Q: What does PBE0-D3(BJ)//ωB97X-D3(BJ) give for the product complex of the gas-phase protolysis Rh(MeCp)(chd) + PH3 → Rh(PH2)(chd) + MeCpH (singlet; MeCpH: 1-methylcyclopentadiene, chd: 1,3-cyclohexadiene) (remark: not checked against measurements)?
A: The enthalpy relative to the separated reactants at 298 K is 28.2 kJ mol⁻¹.

Task: estimate the HSE06-D3(BJ)//r2SCAN+rVV10 result for the etch step (*N)2SiF2 + HF(g) → (*N)SiF3 + *NH (HF breaking the Si-N back bond, with a neighbouring group of the surface as the proton's relay; once the site has reacted with 1 HF) on amorphous Si3N4 functionalized with NH2 (4.3/nm²) and NH (4.3/nm²) (at the Si that starts bonded to F at 1.59, F at 1.61, N at 1.73 and N at 1.75 Å, whose 1.73 Å bond breaks, 1.16 nm² cell) (remark: not checked against measurements; one patch of a glass that a learned potential made; one site of one small amorphous model; other bonds change too; the surface is metastable, as it has a lower form).
Answer: ΔE_rxn (separated reactants → product, best site found) -1.28 eV

Q: What does HSE06 on r2SCAN+rVV10 geometries give for Ca-doped layered hexagonal ZnO (16.7% of cation sites, layers held flat) (stress-free, one quasi-random Zn40Ca8O48 cell) (remark: this method missed its lab check)?
A: The calculated Eg (counting any defect levels) is 3.0 eV.

Q: What does rev-vdW-DF2 give for surface-bound CH3CH(CH2)CH3 on the mixed Al/Ru-terminated (110) plane of RuAl (1.01 nm² cell)?
A: The WF at 1.0 per nm² is 4.13 eV, the average net Bader charge on each adsorbate at 1.0 nm^-2 is -0.37 e, the WF at 2.0 per nm² is 3.57 eV, the average net Bader charge on each adsorbate at 2.0 nm^-2 is -0.43 e, the WF at 3.0 per nm² is 3.23 eV and the average net Bader charge on each adsorbate at 3.0 nm^-2 is -0.44 e.

Task: estimate the rev-vdW-DF2//r2SCAN+rVV10 result for the reaction F* + H* → HF(g) (recombinative desorption) at facing atoms of two dimer rows (Ge-F and Ge-H) on Ge(001)-(2×1), bare except at the reaction site (2.56 nm² cell) (remark: r2SCAN+rVV10 missed its lab check on barriers).
Answer: forward reaction barrier, Ea,fwd 1.44 eV and reverse barrier from the adsorbed products 0.72 eV

Task: estimate the rev-vdW-DF2//r2SCAN+rVV10 result for initially unpassivated ruthenium (0001) surface with iodine adsorbed to an areal density of 5.3 atoms/nm² (0.76 nm² cell) (remark: r2SCAN+rVV10 missed its lab check on level shifts).
Answer: φ 4.21 eV and ΔΦ relative to the unmodified surface -1.02 eV

Task: estimate the RPBE//rev-vdW-DF2 result for the reaction Ir(acac)3* → Ir(CH3C(O)CC(CH3)O)(acac)2* + H* on Ir(211) precovered with 4.4 Al per nm² (1.82 nm² cell, acac: acetylacetonate) (remark: the reactant is unbound in this method, so this means little).
Answer: activation energy from the adsorbed reactant 0.16 eV

Q: What does r2SCAN on HSE06 geometries give for a complex of Zr at the In position and an In vacancy in bixbyite In2O3 (Ia-3, cubic) (charge -1, spin 1/2, on the In site with 6 O at a mean 2.18 Å and the In site with 6 O at a mean 2.19 Å, about C1 symmetry, nucleus: In with 6 O at 2.14 to 2.20 Å, 4.51 Å from the atom with the most spin) (remark: this charge is never the stable one)?
A: The ¹¹⁵In nuclear quadrupole coupling constant is 140 MHz and the site spin magnetisation (Voronoi-cell integration) is 0.000 electrons.

Task: estimate the DFT (r2SCAN) result for interstitial In in amorphous La2Si2O7 (mean over cells' lowest sites) (remark: not checked against measurements; a learned potential made the glass).
Answer: (+3/+1) charge transition level above the VBM 2.13 eV and (+1/0) charge transition level above the VBM 4.00 eV

Q: What does r2SCAN ΔSCF on r2SCAN+rVV10 geometries give for a C atom (in C5H14NSi; bonded to 2 H and N, and to 3 Ti of the surface) of reacted SiMe3(NMe2) (split into C5H14NSi (on Ti) and H (on Ti)) on pristine titanium (0001) substrate (coverage 0.84 per nm²) (remark: its lab check passed, but had no case like this; other products may be lower)?
A: The BE(C 1s) relative to the Fermi edge with single-line experimental calibration is 285.08 eV.

Q: What does DFT (r2SCAN) give for a complex of Be at the B position and C at the N position in c-BN (charge -1, C3v symmetry, atom: the defect's C, with 3 B and 1 Be as neighbours)?
A: The maximum eigenvalue of the atom's 3×3 on-site Hessian block (all other atoms frozen) is 43.4 eV/Å², the intermediate principal value of the onsite force-constant tensor Φii (all other atoms clamped) is 42.5 eV/Å² and the smallest eigenvalue of the on-site force-constant matrix with all other atoms held fixed is 28.5 eV/Å².

Task: estimate the PBEsol on HSE06 geometries result for a complex of F at the O position and F at the O position in monoclinic ZrO2 (P21/c, monoclinic) (charge +1, spin 1/2, on the O site with 3 Zr at a mean 2.09 Å and the O site with 3 Zr at a mean 2.09 Å, about C1 symmetry, nucleus: Zr with 7 O at 2.07 to 2.27 Å, 3.28 Å from the atom with the most spin) (remark: hardly checked against measurements for such a metal; much of the isotropic part may be the PAW potential's error; the isotropic part is numerically unsure by about 3 MHz; the orbital term is left out, and may be large; the isotropic part lacks core polarization).
Answer: isotropic ⁹¹Zr HFCC 16.3 MHz

Task: estimate the r2SCAN+rVV10 result for an N atom (in C8H23HfN4; bonded to 2 C and Hf; N-C 1.45 Å, N-Hf 2.03 Å) of reacted Hf(NMe2)4 (split into C8H23HfN4 (on C) and H (on C)) on unpassivated diamond (100) 2×1 with symmetric dimers (coverage 0.99 per nm²) (remark: other products may be lower).
Answer: height along the surface normal, measured from the adsorbate-free slab's topmost heavy atom 3.4 Å

Q: What does DFT (r2SCAN) give for interstitial Zn (Zn_i) diffusion in anatase (TiO2) (path: the lowest for long-range travel, charge +2) (remark: not checked against measurements)?
A: The lowest principal value of the elastic dipole difference, saddle point minus orientation-averaged ground state (positive = expansive) is -6.8 eV, the middle principal value of the elastic dipole difference between the transition state and the orientational average of the ground state, positive for expansion is 4.0 eV and the largest eigenvalue of ΔPij = Pij(saddle) − ⟨Pij(ground state)⟩ averaged over orientations (positive for lattice expansion) is 6.6 eV.

Task: estimate the r2SCAN ΔSCF on r2SCAN+rVV10 geometries result for a surface Ti atom (bonded to 5 Si, and to Br of the adsorbate; 0.1 Å above the adsorbate-free surface's top heavy atom) beside adsorbed atomic Br on clean C54 TiSi2(001) surface (coverage 0.64 per nm²) (remark: its lab check passed, but had no case like this; the thin slab distorts; the surface is metastable, as it has a lower form; includes a rearrangement of the slab; a bond of the surface opens).
Answer: binding energy offset of the titanium 2p3/2 photoemission peak from the substrate's own peak 0.83 eV, initial-state component of the Ti 2p3/2 binding energy shift with respect to the substrate line 1.19 eV and Ti 2p3/2 final-state shift vs. the substrate line -0.36 eV

Task: estimate the HSE06 on r2SCAN geometries result for an O atom (bonded to 1 In and 2 Ga; 3.78 Å from the defect) at interstitial H (charge +1; as a hydroxyl; nearest metals Ga at 2.5 Å, In at 2.6 Å, Ga at 2.6 Å, In at 2.6 Å and Ga at 2.7 Å) in amorphous In-Ga mixed oxide with a molar In-to-Ga ratio of 1:5 (remark: such values missed their lab check; a learned potential made the glass).
Answer: C_Q(¹⁷O) 6.05 MHz

Task: estimate the LAK on r2SCAN geometries result for an O atom (bonded to 3 Ga at 1.84 to 1.98 Å) in amorphous Ga-Zn mixed oxide with a molar Ga-to-Zn ratio of 1:1 (defect-free, quenched sample 4) (remark: such values missed their lab check; a learned potential made the glass).
Answer: C_Q(¹⁷O) 4.72 MHz

Task: estimate the B3LYP-D4/C-PCM result for the breaking of the Si-O bond in a cluster model of SiO2, Si(OSiH3)(OH)2-OSiH3, on reaction with OH⁻ in the aqueous phase (6 further explicit waters, etchant at 1 mol/L, associative path) (remark: this method missed its lab check).
Answer: G(top) − G(bottom) at 25 °C for the two points that set the ωB97M-V barrier 78.9 kJ mol⁻¹

Q: What does r2SCAN with a full core hole give for an O atom (neighbours In at 2.03 Å (which has 5 O), In at 2.04 Å (5 O), In at 2.16 Å (6 O); 3.88 Å from the defect) at an O vacancy (charge 0; the missing O was bonded to 1 In and 2 Ga; nearest metals In at 1.4 Å, Ga at 1.8 Å, Ga at 2.3 Å, In at 3.5 Å and In at 3.5 Å) in In-Ga-Zn oxide (amorphous, 3:1:1 metal atomic ratio) (1 eV broadening, energy scale calibrated to ZnO's measured peak) (remark: such values missed their lab check; a learned potential made the glass; it may ionize in a larger cell)?
A: The O K-edge absorption onset at a cross section of 0.25 Mb is 531.05 eV, the centre of gravity of the oxygen K-edge X-ray absorption spectrum over 528–548 eV is 538.53 eV, the energy of the 1st of 3 peaks in the oxygen K-edge X-ray absorption spectrum is 532.6 eV, the O K-edge absorption peak energy (2nd of 3 peaks) is 539.5 eV and the O K-edge absorption peak energy (3rd of 3 peaks) is 542.1 eV.

Task: estimate the rev-vdW-DF2 result for atomic O on the Si-terminated hexagonal MoSi2(10-11) surface (the most weakly bound atom of an adsorbed layer of 5.6 O atoms/nm² (4 per cell), with the others left on the surface, most stable site).
Answer: maximum displacement d_max of any host atom in response to all O in the supercell 0.64 Å and O-induced host strain energy (supercell total for all O atoms) 1.40 eV

Task: estimate the ωB97X-D3(BJ) result for the insertion reaction Si(CH3)4 + SiHCl → CH3SiHClSi(CH3)2CH3 in the gas phase.
Answer: ΔS of reaction at 1 bar and 298 K -140.9 J/(mol K) and zero-point vibrational energy contribution to the heat of reaction 10.6 kJ mol⁻¹

Task: estimate the r2SCAN ΔSCF result for a complex of O at the As position and Zn at the Ga position in GaAs (charge 0, atom: O with 3 Ga at 2.02 Å, part of the defect) (remark: such values missed their lab check; one k-point can split like atoms by about 0.3 eV).
Answer: O 1s core-level binding energy shift relative to substitutional O on the As site in charge state +1 -0.18 eV, O 1s initial-state CLS vs. O_As (q = +1) -0.21 eV and final-state relaxation contribution to the O 1s BE shift (reference: O on the As sublattice at charge +1) 0.03 eV

Task: estimate the RPBE on rescaled r2SCAN geometries result for a freestanding (110) thin film (t = 2.27 nm) of RuSi (Pm-3m, cubic) (11 atomic layers, 300 K, current along [001]) (remark: not checked against measurements).
Answer: width-normalised ballistic conductance for a chemical potential shift of -0.2 eV 18.4 G₀/nm, width-normalised ballistic conductance for a chemical potential shift of -0.1 eV 19.0 G₀/nm, width-normalised ballistic conductance for a chemical potential shift of +0.1 eV 17.4 G₀/nm and width-normalised ballistic conductance for a chemical potential shift of +0.2 eV 16.2 G₀/nm

Task: estimate the transition-state theory with Eckart tunneling on ωB97M-V//ωB97X-D3(BJ) result for the gas-phase abstraction Ru(cymene)(chd) + CH3 → Ru(cyclo[CH2CHCHCHCHCH])(cymene) + CH4 (chd: 1,3-cyclohexadiene, cymene: p-cymene) (remark: not checked against measurements).
Answer: log10(k∞/cm³ molecule⁻¹ s⁻¹) at 100 °C -17.8, log10(k∞/cm³ molecule⁻¹ s⁻¹) at 200 °C -17.0, log10(k∞/cm³ molecule⁻¹ s⁻¹) at 300 °C -16.3 and log10(k∞/cm³ molecule⁻¹ s⁻¹) at 400 °C -15.9

Q: What does DD-r2SCAN + one-dimensional multiphonon theory with HSE06 coupling give for Al at the Ge position in quartz-type GeO2 (net spin 2 μB at charge +1 and 1 μB at charge 0, in a metastable form at charge 0) (remark: the carrier changes its orbital on the way; from an extrapolated curve; near or past the s-wave limit, so it only shows fast capture; such values missed their lab check badly, and real capture can be far faster)?
A: The direct non-radiative multiphonon capture cross-section for holes at 300 K, defect initially in charge state 0 is 6.3e-15 cm².

Task: estimate the r2SCAN+rVV10 on rescaled PBEsol geometries result for the step along [0001] on the (10-10) surface of Co (P63/mmc) (unreconstructed, terrace ending in a close pair of planes, one layer high, from the vicinal (4-1-30) surface with terraces 8.6 Å wide, lowest-energy edge termination in PBEsol, whose least coordinated atom is Co with 7 neighbours) (remark: such dipoles came out smaller than the few measured ones).
Answer: step dipole per period along the edge (positive values lower the work function) 0.149 D

Task: estimate the r2SCAN on HSE06 geometries result for Ca on Y's site next to N on O's site in cubic Y2O3 (Ia-3) (charge +1, spin 1/2, on the Y site with 6 O at a mean 2.28 Å, about C1 symmetry, nucleus: O with 4 Y at 2.27 to 2.33 Å, 2.89 Å from the atom with the most spin).
Answer: ¹⁷O CQ -1.01 MHz and site spin magnetisation (Voronoi-cell integration) 0.020 electrons

Q: What does RPBE + transition-state theory with a kT/h prefactor give for oxygen vacancy near the interface of silicon (110) with SiO2 (2.6 Å into the amorphous SiO2 from interface 1, total charge 0, reaction: Si-Si + H2 → Si-H + H-Si) (remark: one path at one site in one model; may include a change elsewhere in the stack; not checked against measurements)?
A: The log10 of the zero-point-energy-corrected forward reaction frequency in Hz (s⁻¹) at 125 °C is -15.2, the log10 of the zero-point-energy-corrected forward reaction frequency in Hz (s⁻¹) at 400 °C is -3.5, the log10 kr (s⁻¹, ZPE-corrected, T = 125 °C) is -18.2 and the log10 kr (s⁻¹, ZPE-corrected, T = 400 °C) is -5.3.

Task: estimate the transition-state theory on RPBE with r2SCAN+rVV10's prefactor result for an individual Ni adatom at the Mg(0001) B-step with triangular microfacets (remark: the same calculation in r2SCAN+rVV10 missed its lab check on barriers; the adatom is metastable, as it's lower once it enters or rearranges the surface).
Answer: hopping rate per path along the step edge, at its foot, at 25 °C 8.8e+07 s⁻¹, hopping rate per path along the step edge, at its foot, at 100 °C 7e+08 s⁻¹, hopping rate per path along the step edge, at its foot, at 250 °C 7.4e+09 s⁻¹ and hopping rate per path along the step edge, at its foot, at 400 °C 2.7e+10 s⁻¹

Task: estimate the r2SCAN+rVV10 result for a vacuum-separated HfO2 (211) slab containing 5 cation planes and constructed from the antipolar orthorhombic structure (space group Pbca) (indexed on a 10.0 × 5.2 × 5.0 Å cell, with 4 × (O replaced by NH) on each face per 89 Å² cell) (remark: not checked against measurements).
Answer: bulk-referenced out-of-plane strain between cation planes 1 and 2 (labeled from the surface, two-face average) -0.3 % and bulk-referenced out-of-plane strain between cation planes 2 and 3 (labeled from the surface, two-face average) 0.2 %

Task: estimate the rev-vdW-DF2//r2SCAN+rVV10 result for the reaction Ge2H6(g) + H* → GeH3* + GeH4(g) (exchange with a surface group; the molecule's Ge atom gives one of its own H atoms to the leaving group, and takes the surface's) at a surface Sn atom next to Ge on Ge(001)-(2×1)-H surface (2.56 nm² cell) (remark: not checked against measurements; a lower path may exist; the path's product lies well above the lowest).
Answer: reverse barrier from the adsorbed products 0.73 eV

Task: estimate the ωB97M-V//r2SCAN+rVV10 result for the reaction Hf* + 4 F* + 3 Hacnac(g) → Hf vacancy + HfF(acnac)3(g) + 3 HF(g) (acnac = 4-iminopent-2-en-2-olate) at a top Hf atom (originally bonded to 6 F; already out on the surface, 6.3 Å from its lattice site) on fluorinated monoclinic HfO2(-111), with 18.3 F per nm² (in a rebuilt form of the surface, 1.31 nm² cell) (remark: r2SCAN+rVV10 missed its lab check on which materials etch; the surface has many rebuilt forms, and lower ones may exist; the surface is metastable, as it has a lower form).
Answer: net reaction energy per atom removed 2.64 eV